First-principles data

* monticellite (CaMgSiO4) (Pnma): SCAN second-order elastic constant C33 228 GPa, second-order elastic constant C44 66.1 GPa, second-order elastic constant C66 55.9 GPa